DFT results

Q: What does DFT (PBE) give for the CaGa3Si (100) surface (space group I4mm, tetragonal) (9.0 Å slab)?
A: The calculated band-gap energy is 0.0 eV.